Simulation summary

Crystal; Symmetry; Case; Method; Result
Al; Fm-3m; W_Al + O_i defect complex, 108-site supercell, 2.18 Å apart, sharing no host neighbours, O beside 3 Al; r²SCAN; "change in the relaxation volume on pairing 3.1 Å³; largest displacement of a host atom 0.14 Å; Bader charge of W -3.10 e; shortest W-Al distance 2.64 Å; displacement of W off the lattice site 0.24 Å; Bader charge of O -1.75 e"
Cu; Fm-3m; pair of substitutional Cl and F atoms on the Cu sublattice, 108-site supercell, 2.67 Å apart, on lattice sites 2.53 Å apart, sharing no host neighbours; r²SCAN; "change in the relaxation volume on pairing 0.2 Å³; largest displacement of a host atom 0.15 Å; Bader charge of Cl -0.57 e; shortest Cl-Cu distance 2.43 Å; displacement of Cl off the lattice site 0.47 Å; Bader charge of F -0.76 e"
CuAl2; I4/mcm; F_i-O_i defect pair, θ phase structure, 96-site supercell, 2.94 Å apart, sharing no host neighbours, F beside 2 Al, O beside 4 Al; r²SCAN; "change in the relaxation volume on pairing -1.9 Å³; largest displacement of a host atom 0.37 Å; shortest F-Al distance 1.83 Å; shortest O-Al distance 1.93 Å"
Ru; P6_3/mmc; Al_Ru + H_i defect complex, 96-site supercell, 3.28 Å apart, sharing 3 host neighbours, H beside 6 Ru; r²SCAN; "change in the relaxation volume on pairing -0.1 Å³; largest displacement of a host atom 0.05 Å; Bader charge of Al 2.00 e; shortest Al-Ru distance 2.66 Å; displacement of Al off the lattice site 0.00 Å; Bader charge of H -0.20 e"